First-principles data

IrY₈Zn₂ in No. 2, neutral Y(Zn), 33-site supercell; HSE12; D(E) averaged from about 0.4 eV below to about 0.4 eV above EF: 0.559 states/eV per atom
Al₂GaY₈ in No. 2, neutral Alᵢ, 33-site supercell; r2SCAN; max. displacement of host atoms: 0.850 Å
CdSbTl, (010) slab, ~10 Å thick; HSE06 (remark: doubtful: this k-mesh is coarse for a metal); ionization energy: 4.2 eV
Hf₃S₂SeTaTe₅ in No. 6; LDA (remark: doubtful: it includes the strain energy of another functional's geometry); enthalpy of formation: -0.9 eV per atom
Mo₅Ni₄Ru₆Ta in No. 42; r2SCAN+rVV10; D(E) averaged from about 0.4 eV below to about 0.4 eV above EF: 0.806 states/eV per atom
Sc6GeS5 in C2/m; r2SCAN+SOC; enthalpy of formation: -2.0 eV per atom
V2Se3SH2 in Pm; HSE12 (remark: doubtful: it includes the strain energy of another functional's geometry); energy of mixing ΔE_mix (reference states: VSe₂H and VS₂H, both in space group R3m): -0.601 meV/atom
Se₄TeZr in No. 12, neutral V(Zr), relative to the pure elements, supercell of 36 atoms; rVV10 (remark: doubtful: the cell, or its vacuum, may be too small for this result); defect formation energy: 5.7 eV
Cd₃Mg₂Se₂Te₃ in No. 44; r2SCAN; enthalpy of formation: -0.8 eV per atom
Ca₃Sn₁₀Sr₃ in No. 5; SCAN+rVV10 (remark: doubtful: it includes the strain energy of another functional's geometry); energy of mixing ΔE_mix (reference states: Sr₃Sn₅ and Ca₃Sn₅, both in space group Cmcm): 16.00 meV/atom
Mo₂NbW in No. 216, Zr(W), 1 of 8 replaced; BEEF-vdW; D(E) averaged from about 0.4 eV below to about 0.4 eV above EF: 0.556 states/eV per atom
PdIn, (001) film, about 10 Å thick; HSE12s; theoretical Eg: 0.0 eV
InNbZr₂ in No. 123; LDA (VWN); theoretical Eg: 0.0 eV
Ba, (0001) slab, around 14 angstroms thick, outermost barium swapped out for strontium; HSE06; WF: 2.4 eV
FOV in No. 92, (001) slab, 4.6 Å slab; r2SCAN; ionization energy: 3.6 eV
HfSi₈Ti₂Zr in No. 6, Ta(Ti) (site 1 of 2), 1 of 4 replaced; rev-vdW-DF2; D(E) averaged from about 0.4 eV below to about 0.4 eV above EF: 0.338 states/eV per atom